According to PBEsol, on the structure from HSE06+D3, of the electrons alone, antimony(III) bromide (SbBr<sub>3</sub>) (R-3) has a refractive index in PBEsol of 2.180 and a birefringence in PBEsol of 0.244. Measurements on SbBr3 (phase not stated) find a refractive index of 1.74 (at 589 nm, anisotropic crystal) and a size of the birefringence of 0.05 (at 589 nm).

According to derived from G₀W₀@r²SCAN, ordered SnTe<sub>0.5</sub>Se<sub>0.5</sub> (P2<sub>1</sub>/m) (gap: G0W0, wavelength: 1064, thickness: 500) has a calculated band gap by G0W0 of 0.43 eV.